an SnS-type monolayer of SnGeSSe (Ge and Se above, Sn and S below), relaxed from a polar start | HSE06 on r²SCAN+rVV10 geometries (remark: not checked against measurements) | theoretical energy band gap: 1.85 eV
gaseous NbF4(NCO), name: tetrafluoro(isocyanato)niobium | G0W0@ωB97X-D3(BJ)//ωB97X-D3(BJ) (remark: not checked against measurements) | E_B of occupied level 1 (numbered from the HOMO, degenerate levels grouped): 12.5 eV | E_B of occupied level 2 (numbered from the HOMO, degenerate levels grouped): 14.7 eV | E_B of occupied level 3 (numbered from the HOMO, degenerate levels grouped): 15.1 eV | E_B of occupied level 4 (numbered from the HOMO, degenerate levels grouped): 15.4 eV | E_B of occupied level 5 (numbered from the HOMO, degenerate levels grouped): 15.9 eV | E_B of occupied level 6 (numbered from the HOMO, degenerate levels grouped): 16.7 eV
adsorbed SiH3SiH2SiH2 on Si-terminated NbSi2(10-12) carrying 16.9 pre-adsorbed Nb per nm², 1.53 nm² of surface per periodic cell | rev-vdW-DF2 (remark: the surface itself rearranges; the layer rearranges into a lower form than its reference; an adsorbed state may be short-lived; the layer is metastable) | nearest-neighbour Si_ads–Nb_surf distance: 2.58 Å | nearest-neighbour H_ads–Nb_surf distance: 1.93 Å | r_max(Si–H), adsorbate-internal bonds: 1.71 Å | maximum Si–Si bond distance in the adsorbate: 2.38 Å
one H2O molecule on free-standing graphene with a trivacancy | rev-vdW-DF2 on r²SCAN+rVV10 geometries (remark: r2SCAN+rVV10 missed its lab check on the few such cases measured; bonds of the sheet break open; one such state, which may not be the lowest) | energy relative to the free gas, dissociated and chemisorbed: -3.47 eV
amorphous In-Ga-Zn oxide (In:Ga:Zn = 1:4:1), Ga atom (neighbours O at 1.78, 1.84 and 1.95 Å; nearest metal Zn at 2.56 Å; 1.5 Å from the defect) with the most spin in its sphere at an O vacancy with one H 3.7 Å away (charge 0; as H on metal; the missing O was bonded to 3 Ga; the metals nearest to the vacant site are Ga at 1.5 Å, Zn at 2.1 Å, Ga at 2.6 Å, Ga at 3.1 Å and In at 4.0 Å) | LAK on r²SCAN geometries (remark: not checked against measurements; a learned potential made the glass; the isotropic part lacks core polarization; this form is never the stable one in HSE06) | Ga-69 isotropic HFCC: 1237 MHz | ⁶⁹Ga principal hyperfine coupling (smallest in magnitude): 1160 MHz | ⁶⁹Ga hyperfine principal value (intermediate in magnitude): 1167 MHz | principal ⁶⁹Ga HFCC (largest in magnitude): 1384 MHz
non-crystalline In–Ga–Zn oxide with [In]:[Ga]:[Zn] = 2:3:1, Ga atom (bonded to 4 O; to 5 O without the defect; 2.56 Å from the defect) at an O vacancy (charge +2; the missing O was bonded to 3 In and 1 Ga; nearest metals In at 2.4 Å, In at 2.4 Å, In at 2.5 Å, Ga at 2.6 Å and Ga at 2.6 Å) | LAK on r²SCAN geometries (remark: such values missed their lab check; a learned potential made the glass; includes a lasting rearrangement of the glass) | ⁷¹Ga NMR quadrupolar coupling parameter C_Q: 10.6 MHz
aqueous species AsO2(H3SiO4)2⁻, tetrahedral, singlet, ligand bound by 2 O, protonated at O ×6; ligand, in any protonation state: silicate | B3LYP-D4/C-PCM with no outer waters | highest harmonic frequency: 3810 cm-1
the gas-phase ligand exchange RuOF4 + SiH2Cl2 → RuH(O)F3 + SiHCl2F | transition-state theory with Eckart tunneling on CCSD(T)//ωB97X-D3(BJ) (remark: not checked against measurements; its basis overbinds saddles with such heavy atoms, so the barrier is probably too low) | base-10 logarithm of the limiting high-pressure rate constant k_∞ in cm³ molecule⁻¹ s⁻¹ at 100 °C: -21.2 | base-10 logarithm of the limiting high-pressure rate constant k_∞ in cm³ molecule⁻¹ s⁻¹ at 200 °C: -19.8 | base-10 logarithm of the limiting high-pressure rate constant k_∞ in cm³ molecule⁻¹ s⁻¹ at 300 °C: -18.9 | base-10 logarithm of the limiting high-pressure rate constant k_∞ in cm³ molecule⁻¹ s⁻¹ at 400 °C: -18.2
bare Ti(0001) substrate, ordered monolayer of the thiol C10H5F17S (R-SH → RS* + ½ H2, R = 1H,1H,2H,2H-perfluorodecyl), coverage 3.37 molecules nm⁻², 1 per surface cell | BEEF-vdW on rev-vdW-DF2 geometries (remark: not checked against measurements; r2SCAN+rVV10's magnetism here may be an artefact; without spin, though the layer may be magnetic) | energy of reaction per attached molecule starting from the unfunctionalised substrate and the gas (negative if downhill): -3.13 eV
Si2H6* → 2 SiH3* on F-precovered, Si-terminated TaSi2(10-12) (15.7 F nm⁻²), 1.53 nm² of surface per periodic cell | harmonic transition-state theory on rev-vdW-DF2 (remark: this method missed its lab check on clean surfaces' barriers; the layer has a lower arrangement that the search missed; the barrier may be too high, as the path starts above the reactants' lowest state; the surface itself rearranges; counts from the reactant's rearranged layer; the top may be too high, as its layer is in a higher form than the reactant's; the search may have missed a lower arrangement of the layer; may include a further rebuilding of the surface; a lower path, on which other bonds change too, may exist) | log10 of the reactive uptake coefficient at 300 °C, excluding site blocking by the layer: -16.3
reaction Cu(hfac)(vtms)* + H* → Cu(vtms)* + Hhfac* on Al/Cu-terminated θ-CuAl2(101), Hhfac: hexafluoroacetylacetone (enol), hfac: hexafluoroacetylacetonate, vtms: vinyltrimethylsilane, SiC5H12 | harmonic transition-state theory on r²SCAN+rVV10//rev-vdW-DF2 (remark: the same calculation in rev-vdW-DF2 missed its lab check on barriers; only an estimate, as no saddle converged) | log10 of the forward rate constant in s⁻¹ at 200 °C, per site at unit coverages: 1.1 | log10 of the forward rate constant in s⁻¹ at 300 °C, per site at unit coverages: 3.3 | log10 of the forward rate constant in s⁻¹ at 400 °C, per site at unit coverages: 4.8 | log10(k_rev/s⁻¹) at 300 °C, per site at unit coverages: 0.3
Rh(acac)3* → Rh(CH3C(O)CHC(CH2)O)(acac)2* + H* on Rh(100), acac: acetylacetonate | optB88-vdW//rev-vdW-DF2 (remark: the same calculation in rev-vdW-DF2 missed its lab check) | forward activation barrier from the adsorbed reactant: 0.46 eV | E_a,app (from the gas-phase reactant): -2.46 eV
SiH2I* on Si-terminated tetragonal MoSi2(112) with I* preadsorbed at 5.6 nm⁻², 1.24 nm² of surface per periodic cell | rev-vdW-DF2 (remark: the surface itself rearranges; the layer rearranges into a higher form than its reference, and a lower one may exist; an adsorbed state may be short-lived; the search may have missed a lower arrangement of the layer) | net Bader charge of the adsorbate: 0.01 e | ΔWF on adsorption: -0.14 eV | top harmonic vibrational frequency of the adsorbed species: 2179 cm-1
gaseous BuPO3H2, name: butylphosphonic acid | binary-encounter-Bethe (BEB) theory on G0W0 levels//ωB97X-D3(BJ) (remark: not checked against measurements) | total electron-impact ionization cross section at 100 eV: 19.2 Å² | total electron-impact ionization cross section at 200 eV: 15.7 Å² | total electron-impact ionization cross section at 500 eV: 9.44 Å² | total electron-impact ionization cross section at 1000 eV: 5.77 Å²
gas-phase dissociative electron attachment e⁻ + Mn(EtCp)(OH) → Mn(OH)⁻ + EtCp | B2GP-PLYP-D3(BJ)//ωB97X-D3(BJ) (remark: not checked against measurements) | 0 K thermochemical threshold energy: 2.30 eV
surface-hydroxylated m-ZrO2(-111) (4.5 OH_br/nm²), C atom (bonded to H, N and 2 C; C-N 1.47 Å, C-C 1.54 Å) of intact adsorbed SiH3(NiPr2), areal coverage of 0.75 per square nanometer | r²SCAN ΔSCF on r²SCAN+rVV10 geometries (remark: not checked against measurements; a bond of the surface opens) | core-level C 1s binding-energy shift (relative to C bonded to H, N and 2 C in gaseous SiH3(NiPr2), 1.47, 1.53 and 1.53 Å from its heavy neighbours): -1.37 eV | initial-state part of the C 1s shift (relative to C bonded to H, N and 2 C in gaseous SiH3(NiPr2), 1.47, 1.53 and 1.53 Å from its heavy neighbours): -0.13 eV | final-state (screening) part of the C 1s shift (relative to C bonded to H, N and 2 C in gaseous SiH3(NiPr2), 1.47, 1.53 and 1.53 Å from its heavy neighbours): -1.24 eV
α-tin(II) oxide (P4/nmm), nitrogen-on-oxygen substitution neighboring a missing oxygen atom, in the q = -1 charge state | r²SCAN | q_Bader(Sn) averaged over 2 atoms 1.7 Å from the defect center: 1.01 e | Bader charge of one O atom 2.9 Å from the defect center: -1.32 e | Bader charge of one O atom 3.0 Å from the defect center: -1.31 e | q_Bader(Sn) averaged over 2 atoms 3.1 Å from the defect center: 0.88 e | q_Bader(O) averaged over 2 atoms 3.1 Å from the defect center: -1.32 e | q_Bader(Sn) averaged over 2 atoms 3.2 Å from the defect center: 1.25 e
wurtzite ZnO containing 41.7 at.% calcium relative to total cations, stress-free, single Zn28Ca20O48 special quasirandom structure, collective polarization reversal through the hexagonal-BN-like intermediate | r²SCAN+rVV10 | mean anion–cation relative displacement: 0.861 Å | path-averaged Z* per anion: -2.08 e
unmodified MgO (100) surface, ordered monolayer of the phosphonic acid C8H19O3P (R-PO(OH)2 → RPO3H* + H*, R = octyl, H* on a surface anion), coverage 3.25 molecules nm⁻², 2 per surface cell | BEEF-vdW on rev-vdW-DF2 geometries (remark: this kind of calculation missed its lab check; such changes were mostly too negative) | change in work function after coating, taken as the vacuum-level step with band bending neglected: 1.07 eV
α-cristobalite SiO2(101) with 4.9 single silanols per nm², surface O atom (bonded to H and Si, and to Ga of the adsorbate; donating an H bond to O; 0.1 Å below the adsorbate-free surface's top heavy atom) beside the adsorbed product of the step O-GaCl2* + H → O-GaCl* + HCl (earlier: GaCl3 monomer binds at O-H and loses Cl as HCl), coverage 0.61 per nm² | PBEsol ΔSCF on r²SCAN+rVV10 geometries (remark: its lab check passed, but had no case like this; the product may have lower forms) | binding energy E_b of the oxygen 1s level with respect to the vacuum level of the surface without adsorbates (calibrated to one measured line): 539.33 eV | binding energy offset of the oxygen 1s photoemission peak from the substrate's own peak: 1.39 eV
adsorbed Si2H6 on Mo(321) with preadsorbed I at 6.3 atoms/nm², 1.11 nm² of surface per periodic cell | rev-vdW-DF2 (remark: the layer rearranges into a higher form than its reference, and a lower one may exist; an adsorbate has partly split; an adsorbed state may be short-lived; it may split as it lands) | nearest-neighbour Si_ads–Mo_surf distance: 2.43 Å | nearest-neighbour H_ads–Mo_surf distance: 1.80 Å | r_max(Si–H), adsorbate-internal bonds: 1.90 Å | d(Si–Si) in the adsorbate: 2.88 Å
oxidation of the Ge-Ge bond of cluster-model germanium, Ge(OH)3-GeH3, by peracetic acid (PAA) with added HF in water, multi-step oxidation pathway, 3 extra explicit waters, 1 mol L⁻¹ pre-associated etchant | LC-ωPBE-D3(BJ)/SMD//B3LYP-D4 (remark: this method missed its lab check) | G(reactant complex) − G(separated reactants) at 25 °C: 16.3 kJ/mol | Gibbs free energy change at 25 °C from the separated reactants to transition state 1 (Ge-F bond-forming step): 53.9 kJ/mol | G(first intermediate, adduct) − G(separated reactants) at 25 °C: 14.8 kJ/mol | relative Gibbs energy of TS2 (3 H transfers, 25 °C, separated reactants = 0): 63.7 kJ/mol | Gibbs free energy change from the separated reactants to the second intermediate, an adduct, at 25 °C: 58.9 kJ/mol | TS3 free energy referenced to the free reactants (Ge-O bond making, 25 °C): 91.8 kJ/mol
bare Pt(111) substrate, ordered monolayer of the amine C18H39N (R-NH2 → RNH2*, R = octadecyl), coverage 5 molecules nm⁻², 1 per surface cell | rev-vdW-DF2 | number of gauche defects in the tails: 0 per cell | avg. no. of bonds to substrate: 1 per molecule | N(molecule)–Pt(surface) bond length: 2.17 Å
O vacancy near the HfO2/SiO2/Si0.75Ge0.25(001) interface (Si0.75Ge0.25 strained to Si), 0.3 Å into the Si0.75Ge0.25 from interface 1, the upper (001) face of Si0.75Ge0.25 against SiO2, total charge 0, reaction: Si-Si + H2S → Si-SH + H-Si | r²SCAN (remark: one path at one site in one model; an end point may not be fully relaxed; not checked against measurements) | initial-state energy relative to the isolated neutral site and gas-phase H2S: -0.97 eV
orthorhombic titanium disilicide (Cmcm), chlorine trapped by the silicon vacancy, lowest-energy Si site, Cl coordinated by 4 Ti and 8 Si, vacancy formation energy included, Cl from HCl releasing H2, Si referenced to the pure element | r²SCAN (remark: not checked against measurements) | solution energy without ZPE correction: 3.23 eV | zero-point-corrected energy of solution ΔE_sol: 3.22 eV
antiparallel bilayer of H-WTe2 in AbA CbC stacking, site letters run upward through the stack, cations lowercase and anions uppercase | r²SCAN+rVV10 (remark: not checked against measurements) | theoretical energy band gap: 1.17 eV
aqueous cleavage of the Si-Si bond of SiF3-SiH2CH3 (a cluster model of carbon-doped silicon) by water, associative mechanism, in pure water, 3 extra water molecules treated explicitly | ωB97M-V/SMD//B3LYP-D4 (remark: this method missed its lab check; a lower path may exist) | effective activation Gibbs energy at 25 °C (maximum rise above the lowest preceding minimum, reactants included): 128.4 kJ/mol | log10 of the Eyring rate constant per bond (s⁻¹) in pure water at 25 °C: -9.7
Ge-Ge bond cleavage by F⁻ in the germanium cluster model GeH2(GeH3)-GeH3 in water, 2 extra explicit H2O, [etchant] = 1 M, direct route, no adduct | B3LYP-D4/C-PCM (remark: this method missed its lab check; ωB97M-V's barriers for Ge and SiGe are far above those from measured etch rates) | Gibbs free energy at 25 °C of the upper point relative to the lower point (points taken from the ωB97M-V barrier): 152.0 kJ/mol
Ir(100) surface reaction Cp + O → cyclo[CCHCHCHCH] + OH (all species adsorbed) | r²SCAN+rVV10//rev-vdW-DF2 (remark: not checked against measurements) | surface reaction energy ΔE, each adsorbate in its own cell: 0.50 eV
amorphous Ga-Zn oxide (Ga:Zn = 2:1), O atom (neighbours Zn at 1.86 Å (which has 4 O), Ga at 1.89 Å (5 O), Ga at 1.92 Å (5 O)), defect-free, quenched sample 5, 1 eV broadening, energy scale calibrated to ZnO's measured peak | r²SCAN with a full core hole (remark: such values missed their lab check; a learned potential made the glass) | X-ray absorption onset E_onset at the O K edge (0.25 Mb criterion): 532.54 eV | normalized first moment of the O K-edge XAS spectrum over 528–548 eV: 538.86 eV | position of the 1st of 3 absorption peaks at the O K edge: 534.8 eV | O K-edge NEXAFS peak energy (2nd peak out of 3): 537.4 eV | position of the 3rd of 3 oxygen K-edge X-ray absorption peaks: 544.3 eV
a-In-Zn-O (cation ratio In:Zn = 1:5), O atom (bonded to 1 In and 3 Zn; 3.74 Å from the defect) at interstitial H (charge +1; as a hydroxyl; nearest metals Zn at 2.2 Å, Zn at 2.4 Å, Zn at 2.5 Å, Zn at 2.6 Å and Zn at 3.0 Å) | LAK on r²SCAN geometries (remark: such values missed their lab check; a learned potential made the glass; includes a lasting rearrangement of the glass) | ¹⁷O quadrupole coupling C_Q (eQV_zz/h): -0.94 MHz
cubic Ru-Ti compound RuTi (Pm-3m), vacancy-mediated migration of manganese, substitutional on the Ti site, paired with V_Ti | r²SCAN (remark: not checked against measurements; may not be converged with the cell's size) | impurity–vacancy binding energy (positive if attractive): -0.23 eV